First-principles data

Formula; Space group; Case; Method; Remark; Result
Si (elemental silicon); Pm-3m, cubic; biaxial ε_∥ = -2%, (111) plane; GFN1-xTB (tight binding); -; "density of states within about 0.2 eV of the Fermi level 0.605 states/eV per atom; mean Fermi velocity 8.175 10⁵ m/s; energy relative to the unstrained cell 9.251 meV/atom; mean in-plane stress, positive in tension -4.203 GPa"
InVS2Se2; Cm, monoclinic; uniaxial strain ε = +1.5% along [001]; DFT-LDA; -; "density of states within about 0.2 eV of the Fermi level 0.324 states/eV per atom; spin polarisation near the Fermi level 52.77 %; largest spin moment on one atom 2.012 μB"
C15 ScAl2; Fd-3m, cubic; -; GGA-PBE; -; "density of states within about 0.2 eV of the Fermi level 0.608 states/eV per atom; shear modulus (Hill average) 69.10 GPa; Young's modulus (Hill average) 164.4 GPa; elastic constant C11 189.0 GPa; elastic constant C12 37.88 GPa; elastic constant C44 65.09 GPa"
Zr2Ti2NbN5; C2/m; -3% biaxial strain in the (001) plane, other dimensions held; r²SCAN; -; "density of states within about 0.2 eV of the Fermi level 0.359 states/eV per atom; energy relative to the unstrained cell 44.05 meV/atom; mean in-plane stress, positive in tension -23.08 GPa"
Nb2CN; P3m1; -3% uniaxial strain along [1-100]; GGA-PBE; -; "density of states within about 0.2 eV of the Fermi level 0.651 states/eV per atom; energy relative to the unstrained cell 3.351 meV/atom; uniaxial stress, positive in tension -3.137 GPa"
TaSiCSn; Pmm2; -; r²SCAN; -; "density of states within about 0.2 eV of the Fermi level 0.544 states/eV per atom; mean Fermi velocity 3.678 10⁵ m/s"
WMo; Cmmm, orthorhombic; biaxially strained by +2.4% in the (100) plane, cell otherwise fixed; GGA-PBEsol; -; "density of states within about 0.2 eV of the Fermi level 0.563 states/eV per atom; mean Fermi velocity 7.377 10⁵ m/s; energy relative to the unstrained cell 36.61 meV/atom; mean in-plane stress, positive in tension 15.12 GPa"
In2GaAlSb4; P3m1, trigonal; -; GGA-PBEsol; doubtful; density of states within about 0.2 eV of the Fermi level 0.024 states/eV per atom
Ti2AlCu; P4/mmm, tetragonal; keeping the Ti2CoCu lattice; GGA-PBE; -; "density of states within about 0.2 eV of the Fermi level 0.902 states/eV per atom; mean Fermi velocity 1.911 10⁵ m/s"
WReO6; P4/mmm; +0.75% biaxial strain in the (001) plane; GGA-PBEsol; -; density of states within about 0.2 eV of the Fermi level 0.170 states/eV per atom
SrHg; Cmcm; on the lattice of SrPb; GGA-PBEsol; -; "density of states within about 0.2 eV of the Fermi level 0.888 states/eV per atom; mean Fermi velocity 3.613 10⁵ m/s"
Ta2Nb2WGe5; R-3m, rhombohedral; -; GGA-PBEsol; -; density of states within about 0.2 eV of the Fermi level 0.722 states/eV per atom